* monoclinic Ca2Bi2O4IBr (No. 6): r²SCAN (remark: doubtful: it includes the strain energy of another functional's geometry) mixing energy relative to CaBiO2I and CaBiO2Br in the Cmcm structure 3.565 meV atom⁻¹